DFT results

AlSi3C3N in P3m1, No. 156, (11-20) surface
functional: DFT (r2SCAN)
ionization energy: 5.13 eV

pentavanadium octasulfide in C2/m, No. 12, (11-1) surface
functional: DFT (r2SCAN)
ionization energy: 5.52 eV

Cu2BeSiSe4 in I-42m, No. 121, (102) surface
functional: DFT (r2SCAN)
ionization energy: 5.23 eV

titanium dibromide in P63/mmc, No. 194, (0001) surface
functional: r2SCAN+rVV10
ionization energy: 4.33 eV

CuGaGe2P4 in I-42m, (102) surface
functional: DFT (r2SCAN)
ionization energy: 5.17 eV

Mg2ZnN2 in I4/mmm, (101) surface
functional: DFT (r2SCAN)
ionization energy: 4.32 eV

W3O8 in Cmmm, (010) surface
functional: r2SCAN+U
ionization energy: 5.78 eV

Ca5P8 in C2/m, No. 12, (131) surface
functional: DFT (r2SCAN)
ionization energy: 4.37 eV

WB6O12 in Pnnm, No. 58, (211) surface
functional: DFT (r2SCAN)
ionization energy: 8.13 eV

KNa2As in Fm-3m, No. 225, (111) surface
functional: r2SCAN+rVV10
ionization energy: 2.02 eV

BaPtSe3 in P63/mmc, (10-10) surface
functional: r2SCAN+rVV10
ionization energy: 4.11 eV

Sn3TeSe2 in P21/c, No. 14, (010) surface
functional: r2SCAN+rVV10
ionization energy: 4.60 eV

GeTe in R-3m, (0001) surface
functional: r2SCAN+rVV10
ionization energy: 4.21 eV

tin(II) sulfide in P41212, No. 92, (001) surface
functional: r2SCAN+rVV10
ionization energy: 4.66 eV
lab value: SnS (Pnma): ionisation energy 4.71 eV (single crystal, 300 K, XPS)

half-Heusler HfCoBi in F-43m, (110) surface, no spin
functional: DFT (r2SCAN)
ionization energy: 4.12 eV

FeSn2SbO8 in Cmmm, (010) surface
functional: r2SCAN+U
ionization energy: 7.59 eV

LaBiO4 in C2/c, No. 15, (021) surface
functional: DFT (r2SCAN)
ionization energy: 5.75 eV

Pa2Si2O9 in Pmmn, (100) surface
functional: DFT (r2SCAN)
ionization energy: 7.39 eV

HgGaAlGeAs4 in I-4, (100) surface
functional: DFT (r2SCAN)
ionization energy: 5.20 eV

CaNiCo2O6 in Pnma, No. 62, (001) surface
functional: r2SCAN+rVV10
ionization energy: 5.12 eV

Tl2Pt3S4 in Fddd, No. 70, (001) surface
functional: DFT (r2SCAN)
ionization energy: 4.77 eV

BeGa2O4 in R-3, No. 148, (0001) surface
functional: DFT (r2SCAN)
ionization energy: 6.82 eV

LiBTe2 in I-42d, No. 122, (110) surface
functional: r2SCAN+rVV10
ionization energy: 5.15 eV

LiBiSe2 in Fd-3m, No. 227, (100) surface
functional: DFT (r2SCAN)
ionization energy: 5.05 eV